Si(OEt)4 adsorbed on Si(111), with one CH3 on each top Si atom, molecularly adsorbed at 0.87 per nm²
functional: r2SCAN+rVV10
shortest nonbonded distance from adsorbate H to surface H: 2.34 Å

SiH(NMe2)3 adsorbed on 4H-SiC(0001), with one OH on each top Si atom, molecularly adsorbed at 1.02 per nm²
functional: r2SCAN+rVV10
remark: an idealized termination
shortest nonbonded distance from adsorbate H to surface H: 2.09 Å
largest change in Si-N bond length on adsorption: 0.015 Å
largest change in C-N bond length on adsorption: 0.011 Å